{"compound": "orthorhombic RbO", "space_group": "Immm, orthorhombic", "method": "optB86b-vdW", "electron band mass [m_e]": 0.68}
{"compound": "trigonal MoReSn2S8", "space_group": "P3m1, trigonal", "system": "-1.2% [11-20] uniaxial strain", "method": "rev-vdW-DF2", "N(E) within ~0.4 eV of E_F [states/eV per atom]": 0.239}
{"compound": "WC-type HfS", "space_group": "P-6m2, hexagonal", "method": "PBE", "calculated energy gap [eV]": 0.0}
{"compound": "monoclinic TaNb2P3", "space_group": "Cm, monoclinic", "method": "PET-OMat-S (machine-learned potential)", "heat of formation [eV atom⁻¹]": -1.0}
{"compound": "monoclinic ordered W0.5Mo0.5S1.25Te0.75", "space_group": "Cm, monoclinic", "system": "+1.5% equibiaxial strain in (010), other strain components zero", "method": "LDA", "calculated smallest direct gap [eV]": 1.165}
{"compound": "Cd4HgTe5", "space_group": "Cm", "method": "MACE-MPA-0+D3(BJ) (machine-learned potential)", "remark": "without LO-TO splitting", "highest phonon wavenumber at q = 0 (without LO–TO splitting) [cm^-1]": 148}
{"compound": "tetragonal ordered Hf0.5Zr0.5N", "space_group": "P4/mmm, tetragonal", "system": "biaxially strained by +1% in the (001) plane", "method": "PBEsol", "volume per atom [Å^3/atom]": 12}
{"compound": "hexagonal B2NP", "space_group": "P-6m2, hexagonal", "system": "pressurized to 3 GPa", "method": "GFN1-xTB (tight binding)", "volume per atom [Å^3/atom]": 12}